Computed values

scalar-relativistic PBE0 run on He–Ba pair (neutral atoms, isolated), lowest state found, referenced to the free atoms (remark: not checked against measurements) finished: two-body interaction energy at 0.8 Å separation = 70.00 eV, two-body interaction energy at 0.9 Å separation = 46.87 eV, two-body interaction energy at 1 Å separation = 32.42 eV, two-body interaction energy at 1.1 Å separation = 22.98 eV, two-body interaction energy at 1.2 Å separation = 16.52 eV, two-body interaction energy at 1.3 Å separation = 11.93 eV
scalar-relativistic PBE0 run on N–Ar pair (neutral atoms, isolated), lowest state found, referenced to the free atoms (remark: not checked against measurements) finished: two-body interaction energy at 2.4 Å separation = 0.386 eV, two-body interaction energy at 2.6 Å separation = 0.183 eV, two-body interaction energy at 2.8 Å separation = 0.082 eV, two-body interaction energy at 3 Å separation = 0.034 eV
scalar-relativistic CCSD(T) run on Ti–Co pair (neutral atoms, isolated), lowest state found, referenced to the free atoms (remark: not checked against measurements) finished: two-body interaction energy at 1.4 Å separation = 2.652 eV
scalar-relativistic r2SCAN run on Ne–Ba pair (neutral atoms, isolated), lowest state found, referenced to the free atoms (remark: not checked against measurements) finished: two-body interaction energy at 2 Å separation = 2.236 eV, two-body interaction energy at 2.2 Å separation = 1.029 eV, two-body interaction energy at 2.4 Å separation = 0.494 eV, two-body interaction energy at 2.6 Å separation = 0.267 eV, two-body interaction energy at 2.8 Å separation = 0.171 eV, two-body interaction energy at 3 Å separation = 0.127 eV
scalar-relativistic r2SCAN run on Si–Br pair (neutral atoms, isolated), lowest state found, referenced to the free atoms (remark: not checked against measurements) finished: two-body interaction energy at 0.5 Å separation = 1006.5 eV, two-body interaction energy at 0.6 Å separation = 570.6 eV, two-body interaction energy at 0.7 Å separation = 333.9 eV, two-body interaction energy at 0.8 Å separation = 208.2 eV, two-body interaction energy at 0.9 Å separation = 136.6 eV, two-body interaction energy at 1 Å separation = 92.01 eV
scalar-relativistic MP2 run on P–Pd pair (neutral atoms, isolated), lowest state found, referenced to the free atoms (remark: not checked against measurements) finished: two-body interaction energy at 2 Å separation = -2.106 eV
scalar-relativistic LDA run on Mg–Ge pair (neutral atoms, isolated), lowest state found, referenced to the free atoms (remark: not checked against measurements) finished: two-body interaction energy at 0.2 Å separation = 7336.7 eV, two-body interaction energy at 0.25 Å separation = 4637.2 eV, two-body interaction energy at 0.3 Å separation = 3033.5 eV, two-body interaction energy at 0.35 Å separation = 2054.2 eV, two-body interaction energy at 0.4 Å separation = 1432.8 eV, two-body interaction energy at 0.45 Å separation = 1029.4 eV
scalar-relativistic MP2 run on Li–Ba pair (neutral atoms, isolated), lowest state found, referenced to the free atoms (remark: not checked against measurements) finished: two-body interaction energy at 0.9 Å separation = 68.57 eV, two-body interaction energy at 1 Å separation = 48.38 eV, two-body interaction energy at 1.1 Å separation = 34.69 eV, two-body interaction energy at 1.2 Å separation = 24.99 eV, two-body interaction energy at 1.3 Å separation = 18.02 eV, two-body interaction energy at 1.4 Å separation = 13.05 eV